DFT results

a-HfO2 with F (reconstructed), recoil ejection of HfF from the surface, kick along the outward normal to the group HfF as a whole with ligands that it shared with its neighbours, which has 4 Hf-O, 2 Hf-F and 1 F-Hf bonds to the surface and whose Hf lies 3.49 Å below the highest atom, 1.19 nm² cell at 0 K, one trajectory after a recoil of 26.12 eV, the departing fragment being the kicked atoms with any ligands that hung on them, less any that have broken away / r2SCAN molecular dynamics (remark: a learned potential made the glass) / restoring force acting on the outgoing fragment, t = 10.21 fs: 7.24 eV/Å / restoring force acting on the outgoing fragment, t = 21.59 fs: 8.56 eV/Å / restoring force acting on the outgoing fragment, t = 33.96 fs: 7.33 eV/Å / restoring force acting on the outgoing fragment, t = 47.51 fs: 2.20 eV/Å / restoring force acting on the outgoing fragment, t = 60.82 fs: 6.27 eV/Å / restoring force acting on the outgoing fragment, t = 77.79 fs: 5.83 eV/Å
α-cristobalite SiO2(101) at a coverage of 4.9 Cl/nm², recoil ejection of Si from the surface, kick along the outward normal to the Si atom, which has 4 Si-O bonds to the surface and lies 3.37 Å below the highest atom, 1.63 nm² cell at 0 K, one trajectory after a recoil of 28.59 eV, the departing fragment being the kicked atoms with any ligands that hung on them, less any that have broken away / r2SCAN molecular dynamics / restoring force acting on the outgoing fragment, t = 40.45 fs: 2.03 eV/Å / restoring force acting on the outgoing fragment, t = 49.3 fs: 1.46 eV/Å / restoring force acting on the outgoing fragment, t = 61.23 fs: 2.31 eV/Å / restoring force acting on the outgoing fragment, t = 76.14 fs: 2.45 eV/Å / restoring force acting on the outgoing fragment, t = 101 fs: 0.55 eV/Å / restoring force acting on the outgoing fragment, t = 132.15 fs: -2.00 eV/Å